r2SCAN gives Ac3GaO6 (space group P21/c) an electron density-of-states effective mass of 0.33 m_0, a lightest principal electron mass of 0.32 m_0, a heaviest principal electron mass of 0.36 m_0, an energy of the next band above the CBM at the same k-point, relative to the CBM of 0.48 eV, a density of states effective mass of holes mdh of 11.40 m_0 and a smallest principal effective mass of holes of 2.09 m_0.
HSE06 predicts that BaZnPF (space group P4/nmm) has a theoretical minimum direct band gap of 1.22 eV.